Computed values

At the r²SCAN level, a Ti2Se3(010) slab (P21/m) (t_film = 7.0 Å) shows an IP of 5.00 eV.

According to PBEsol, LaAuSi (P63/mmc) has a N(E) within ~0.4 eV of EF of 0.584 states/eV per atom.

According to HSE06, Ti-site Hf (Hf(Ti)) in TiVAl2 (P4/mmm) (1 of 9 replaced) has a N(E) within ~0.4 eV of EF of 0.450 states/eV per atom.

According to r²SCAN, a half-Heusler HfPtPb(110) slab (t_film = 4.5 Å) has a mean NN distance of 2.660 Å, a film thickness measured between the outermost atomic centers of 3.030 Å and a smallest interatomic separation of 2.531 Å.